perovskite BaZrO3 supercell of 8 formula units with 1 Zr replaced by Ca and 1 O removed, lowest in energy of the configurations tested, no applied stress, space group Pm, referred to pseudocubic axes a ≤ b ≤ c by DFT-PBEsol (remark: the same calculation in r2SCAN+rVV10 missed its lab check; the cell is polar, so this may be a frozen ferroelectric's response) -> a-axis soft-mode frequency 95 cm⁻¹, frequency of the b-polarised soft phonon 108 cm⁻¹, frequency of the c-polarised soft phonon 131 cm⁻¹, Δε_soft/ε_ion along a 0.18, soft-mode fraction of the ionic dielectric constant along b 0.12, proportion of the ionic dielectric response along c arising from the soft phonon 0.21
boundary diffusion of Mo along the commensurate (coincidence) Ir(111)/3C-SiC(111) interface, Si termination, 4:3 lattice match, 30° rotation, strains of 1.9% and 1.9% in SiC by DFT-PBEsol (remark: the same calculation in r2SCAN missed its lab check; an idealized interface) -> segregation energy relative to the most stable site in bulk Ir (negative = favourable) -0.06 eV
AlCo in Pm-3m, Ar at a vacancy trap on the Co sublattice, Ar adjacent to 8 Al and 6 Co, E_f(vacancy) included, reference states: Ar gas for the solute, pure Co for the removed atom by r2SCAN+rVV10 on rescaled r2SCAN geometries (remark: not checked against measurements; run without spin, though r2SCAN would give the crystal moments) -> heat of solution without zero-point correction 9.69 eV, ZPE-corrected solution energy (ZPE from r2SCAN) 9.73 eV
ZrN in Fm-3m, fully relaxed (111)[-1-12] shear deformation by DFT-r2SCAN -> volume strain εV under 1.4% applied shear strain 0.0 %, volume strain εV under 3.5% applied shear strain 0.1 %, volume strain εV under 7% applied shear strain 0.3 %, volume strain εV under 10.5% applied shear strain 0.7 %, volume strain εV under 14% applied shear strain 1.3 %, volume strain εV under 17.5% applied shear strain 2.0 %